DFT results

MgCu2-type HfMo$_2$ / r2SCAN / cell parameter a: 7.545 Å; vs experiment: a = 7.56 Å (C15 Cu2Mg type)
Hf3CrAl3Ge2 in P31m / PBEsol / electronic density of states near the Fermi level (within about 0.4 eV): 0.522 states/eV per atom